Simulation summary

## Ni2Cu3 (C2/m)
PBEsol results
remark: doubtful
density of states within about 0.2 eV of the Fermi level: 0.753 states/eV per atom

## BiSc3N4 (C2/m)
PBE results
mean electron effective mass: 0.52 m_e

## wurtzite AlN, (0001) biaxial strain, ε = -0.5%
HSE06@PBE results
calculated smallest direct gap: 5.499 eV
expt.: unstrained AlN (2H, P63mc): band gap = 6.2 eV (direct)

## HgZn3Se4 (Cm), on the lattice of HgZn3S4
PBE results
remark: doubtful: the cells may differ in a second way, such as a distortion that only some of them made, so their differences needn't come from the stated change
mean electron effective mass: 0.10 m_e